crystal; space group; functional; result
RbF·2H2O; Pmc21; r2SCAN+rVV10 shifted to the HSE06 gap; "refractive index at 589 nm (along a) 1.40; refractive index at 589 nm (along b) 1.39; refractive index at 589 nm (along c) 1.40"
Sc2Pd3Cu3; Pmmm; r2SCAN; "mean Bader basin volume (Sc) 9.9 Å³; mean Bader basin volume (Pd) 18.7 Å³; mean Bader basin volume (Cu) 14.3 Å³"
Ag2Cs3HO14P4; P-1; r2SCAN; "electrons per atom (filled shells, P 3p) 1.1; band centre from the valence band top (filled shells, P 3p) -5.60 eV; electrons per atom (filled shells, O 2p) 5.0; band centre from the valence band top (filled shells, O 2p) -3.30 eV"
Cl12Ge5Mn; C2/m; r2SCAN+U+rVV10; electron effective mass 0.59 m_e